Computed values

Measurements on FeB (Pnma) find a linear thermal expansion coefficient of 9.5 10⁻⁶/K (approximate, up to about 100 C). With r2SCAN, we obtain for FeB (Cmcm) a linear thermal expansion coefficient α_a at 300 K of 8.3 ppm/K, an axial thermal expansivity (1/b)(db/dT) at 300 K of 4.9 ppm/K and an α_c(300 K) of 8.7 ppm/K.